Within MVS, C40 VSi2 [P6222] is found to have a DOS within ~0.2 eV of E$_F$ of 0.498 states/eV per atom.
Within HSE, orthorhombic In1 La2 Te1 [Pmmm, #47] is found to have a DOS within ~0.2 eV of E$_F$ of 0.468 states/eV per atom and an average electron speed at the Fermi level of 5.019 10⁵ m/s.
orthorhombic Al3 Ni3 Ru1 Ti1 [Amm2, #38] (-0.8% uniaxial deformation along [100]) was studied in MS0, where its DOS within ~0.2 eV of E$_F$ equals 0.616 states/eV per atom.
NbW7 [P4/mmm] was studied in LDA, where its DOS within ~0.2 eV of E$_F$ equals 0.385 states/eV per atom.